DFT results

## In6AlP6Sb (space group R3m), neutral P vacancy (site 1 of 6), 42-atom cell, from the pure elements
DFT (PBEsol) results
remark: doubtful: it relaxed to a cell whose proportions differ from the given one's by over 8%
formation energy: 2.23 eV

## YPt2Pd3 (space group R-3m), (0001) surface, 7.0 Å film
DFT (PBEsol) results
remark: doubtful
density of states within about 0.2 eV of the Fermi level: 1.035 states/eV per atom

## Mo5RuAgAl (space group Pmm2), neutral Mo-on-Ag antisite, 32-atom cell, from the pure elements
DFT (r2SCAN) results
formation energy: -1.19 eV

## ordered CdS0.4Se0.6(100) surface (space group Imm2, No. 44), 8.5 Å thick
hybrid DFT (HSE06) results
surface energy: 0.33 J/m²

## VPd (space group P4/nmm), (100) surface, 9.2 Å film
DFT (PBEsol) results
surface energy: 2.34 J/m²

## Mg3BeC2 (space group Pn-3m, No. 224)
DFT (r2SCAN) results
remark: doubtful: the cell and its end members may not have kept one structure
energy of mixing from Mg2C and Be2C in the Fm-3m structure: 239.7 meV/atom

## Mg2SiO4 (space group P-3m1, No. 164), C dopant on an O site (site 1 of 2), sublattice concentration 1/24
DFT (PBEsol) results
substitution energy: 9.25 eV

## CsRbTlSb (space group Imm2), (010) surface, 6.2 Å film
hybrid DFT (HSE06) results
electron affinity: 1.00 eV